DFT results

PET-MAD-S 1.6 (machine-learned potential) gives In3Mg3Si2 in Pm ((001)-plane biaxial strain: -3.6%, cell clamped out of plane) an energy difference ΔE with respect to the unstrained lattice of 22.33 meV/atom and an average in-plane normal stress (+ tensile, − compressive) of -4.944 GPa.
MACE-MPA-0+D3(BJ) (machine-learned potential) gives ordered Sc0.5In0.25Al0.25N in P2/m ((001) in-plane biaxial strain of -0.5%) an energy difference ΔE with respect to the unstrained lattice of 0.866 meV/atom and an average in-plane normal stress (+ tensile, − compressive) of -2.608 GPa.
DFT-PBEsol predicts that NbO2 in I4_1/a ((001) in-plane biaxial strain of +0.75%) has an energy difference ΔE with respect to the unstrained lattice of 1.201 meV/atom and an average in-plane normal stress (+ tensile, − compressive) of 2.535 GPa.
AM05 predicts that MgZnO2 in R-3m (-3% uniaxial strain along [0001], other dimensions held) has an energy difference ΔE with respect to the unstrained lattice of 9.541 meV/atom and an applied uniaxial stress (σ > 0 for tension) of -9.613 GPa.
DFT-PBEsol gives LuO7Si2Y in C2 (uniaxial [010] strain of +2.25%) an energy difference ΔE with respect to the unstrained lattice of 2.093 meV/atom and an applied uniaxial stress (σ > 0 for tension) of 2.552 GPa.
SevenNet-l3i5 (machine-learned potential) gives Fe3NiSi in P2_13 ((001) in-plane biaxial strain of +3.6%) an energy difference ΔE with respect to the unstrained lattice of 19.87 meV/atom and an average in-plane normal stress (+ tensile, − compressive) of 7.587 GPa.
DFT-PBE gives rock-salt NSc (uniaxial [001] strain of +3%) an energy difference ΔE with respect to the unstrained lattice of 9.511 meV/atom and an applied uniaxial stress (σ > 0 for tension) of 8.765 GPa.
MACE-MPA-0 (machine-learned potential) predicts that AlC4CrTi6 in P-6m2 ((0001) in-plane biaxial strain of -0.5%) has an energy difference ΔE with respect to the unstrained lattice of 0.804 meV/atom and an average in-plane normal stress (+ tensile, − compressive) of -2.066 GPa.